Calculated properties

According to r²SCAN+rVV10, the band of the O-H stretch of hydrogen-bonded OH bonded to Si (mixed with the O-H stretch of weakly hydrogen-bonded OH bonded to Si; the higher in wavenumber of 2 such; one mode per cell) at the reacting site before the step O-H* + O-Si(nPr)Cl2* → (O)2Si(nPr)Cl* + HCl (earlier: Si(nPr)Cl3 binds at O-H and loses Cl as HCl) on amorphous SiO2 surface with 4.1 OH groups per nm² (cell covering 1.5 square nanometres) (remark: not checked against measurements; one small patch, and a learned potential made the glass) has an absolute IR intensity A per cell (E-field perpendicular to the surface) of 96 km/mol.